According to TM, Hf₂Sn₂S₅Se₃ [Pm] (remark: doubtful: it includes the strain energy of another functional's geometry) has a ΔHf of -1.0 eV atom⁻¹.
According to PBEsol+DMFT, Ba2IrPdO6 [Fm-3m] has a maximum dynamically screened moment of a d shell in the paramagnetic state of 0.434 μ_B, a largest instantaneous d-shell moment m_inst of 1.209 μ_B and a quasiparticle mass enhancement of 1.100.
At the PET-OMat-S (machine-learned potential) level, WAsBi [I4/mmm] (remark: doubtful: it includes the strain energy of another functional's geometry) shows a ΔHf of 0.2 eV atom⁻¹.
According to HSE06, W₃MoO₁₂ [I4mm] (at 12 GPa) has a computed minimum direct band gap of 1.541 eV.
At the r2SCAN level, CoNi2Sn [P4/mmm] (on the lattice of RhNi2Sn) shows a net magnetization of 0.5 μB per atom.
At the PBEsol level, Hg₃SnS₄ [Pm3̄m] shows a bulk modulus K of 77 GPa.
According to PBEsol, Ag₂Nb₂SeS₅ [Cm] has a ΔHf of -0.7 eV atom⁻¹.
According to MS-B86bl, Mn2FeGa [P4/mmm] has an average DOS within approximately ±0.2 eV of the Fermi level of 0.715 states/eV per atom, a mean Fermi velocity ⟨vF⟩ of 2.541 10⁵ m/s, a DOS spin polarization near EF of 28.23 % and a maximum spin magnetic moment on a single atom of 2.709 μ_B.